Simulation summary

Compound & Space group & Method & Result \\
\hline
Ba3AlSb2O9 & P-3m1 & r2SCAN & mean Bader atomic volume of barium 20.9 Å^3; mean Bader atomic volume of aluminum 3.5 Å^3; mean Bader atomic volume of antimony 10.1 Å^3; mean Bader atomic volume of oxygen 12.9 Å^3 \\
C$_6$H$_6$ClN & Pnma, no. 62 & r2SCAN+rVV10 & mean Bader atomic volume of carbon 10.2 Å^3; mean Bader atomic volume of hydrogen 5.4 Å^3; mean Bader atomic volume of nitrogen 16.3 Å^3; mean Bader atomic volume of chlorine 26.6 Å^3 \\
LiAuO2 & I4122 & r2SCAN & mean Bader atomic volume of lithium 3.1 Å^3; mean Bader atomic volume of gold 18.5 Å^3; mean Bader atomic volume of oxygen 12.7 Å^3 \\
Li5AgCl6 & C2/m & r2SCAN & mean Bader atomic volume of lithium 3.7 Å^3; mean Bader atomic volume of silver 18.4 Å^3; mean Bader atomic volume of chlorine 29.3 Å^3 \\
MgPdIn & Pnma, no. 62 & r2SCAN & mean Bader atomic volume of magnesium 6.4 Å^3; mean Bader atomic volume of palladium 26.4 Å^3; mean Bader atomic volume of indium 23.0 Å^3 \\
Cs$_3$SbS$_4$·H$_2$O & P2$_1$/c, no. 14 & r2SCAN+rVV10 & mean Bader atomic volume of cesium 38.1 Å^3; mean Bader atomic volume of antimony 18.7 Å^3; mean Bader atomic volume of oxygen 20.2 Å^3; mean Bader atomic volume of hydrogen 2.2 Å^3; mean Bader atomic volume of sulfur 36.9 Å^3 \\
FeNi$_6$Pt$_2$ & C2/m, no. 12 & r2SCAN & mean Bader atomic volume of iron 10.3 Å^3; mean Bader atomic volume of nickel 10.7 Å^3; mean Bader atomic volume of platinum 16.1 Å^3 \\
PdNb$_2$O$_6$ & C2/c, no. 15 & r2SCAN & mean Bader atomic volume of palladium 19.9 Å^3; mean Bader atomic volume of niobium 9.3 Å^3; mean Bader atomic volume of oxygen 13.1 Å^3 \\
Ba$_2$Rh$_3$O$_8$ & C2/m, no. 12 & r2SCAN & mean Bader atomic volume of barium 25.2 Å^3; mean Bader atomic volume of rhodium 11.7 Å^3; mean Bader atomic volume of oxygen 13.3 Å^3 \\
Cs$_{10}$Te$_4$S & I4/m, no. 87 & r2SCAN+rVV10 & mean Bader atomic volume of cesium 42.8 Å^3; mean Bader atomic volume of tellurium 65.8 Å^3; mean Bader atomic volume of sulfur 46.1 Å^3 \\
Fr$_2$TlCuBr$_6$ & Fm-3m, no. 225 & r2SCAN+rVV10 & mean Bader atomic volume of francium 40.8 Å^3; mean Bader atomic volume of thallium 21.7 Å^3; mean Bader atomic volume of copper 12.0 Å^3; mean Bader atomic volume of bromine 34.4 Å^3 \\
BaSr5Po6 & C2/m & r2SCAN+rVV10 & mean Bader atomic volume of barium 29.2 Å^3; mean Bader atomic volume of strontium 21.5 Å^3; mean Bader atomic volume of polonium 58.2 Å^3 \\